Calculated properties

free-standing ZrO2 slab (parent phase: polar orthorhombic Pca21, orientation: (100), cation layers: 6), polar axis c, 1×2 cell, bare, doped with 2 N for O and 1 O vacancy per 51 Å² cell, dopants in the second cation layer by one-shot HSE06 on r²SCAN+rVV10 orbitals and geometries (remark: not checked against measurements; the doped film is only metastable; the k-mesh can miss a band edge) -> ionisation energy (face near the dopants) 7.90 eV, ionisation energy (far face) 7.72 eV, electron affinity (face near the dopants) 3.30 eV, electron affinity (far face) 3.12 eV, calculated band gap (counting any surface states) 4.59 eV
vacuum-separated HfO2 (101) slab containing 5 cation planes and constructed from the tetragonal structure (space group P42/nmc), indexed in a 3.6 × 3.6 × 5.2 Å basis, double-sided H2O adsorption, 5 per side per 45 Å² cell by r²SCAN+rVV10 (remark: the same calculation in HSE06 missed its lab check; it may have no barrier to the lower form; some molecules are loosely bound and turn easily; sensitive to the arrangement of H; only metastable; the k-mesh can miss a band edge) -> ionisation energy (from the bulk band edge, mean of both faces) 7.09 eV
vacuum-separated Hf0.5Zr0.5O2 (001) slab containing 6 cation layers and constructed from the monoclinic structure (space group P21/c), Hf/Zr alternating plane by plane, after adsorption of 4 H2O per side per 27 Å² cell by r²SCAN+rVV10 (remark: the same calculation in HSE06 missed its lab check; some molecules are loosely bound and turn easily; sensitive to the arrangement of H; the k-mesh can miss a band edge) -> ionisation energy (from the bulk band edge, face with the higher vacuum level) 6.76 eV, ionisation energy (from the bulk band edge, face with the lower vacuum level) 5.33 eV